First-principles data

When interstitial H near the Ge(001)/Al2O3 interface (0.7 Å into the amorphous Al2O3 from interface 1, the upper (001) face of Ge against Al2O3, bonded to 1 O at charge +1, bonded to 1 O at charge -1) is calculated with HSE06 (remark: one site in one model; one charge is only metastable; includes a wider rearrangement of the stack; the H stays a proton, with its electrons on the stack's own atoms; its depth differs with its charge; this method missed its lab check; includes rebonding), the vertical trap level E_T − E_V(Ge) for charge 0 → -1 is 0.45 eV, the reorganization energy in the final charge state, q = 0 → -1 is 1.54 eV and the mass-weighted distortion ΔQ (0/-1) is 20.7 amu^½ Å.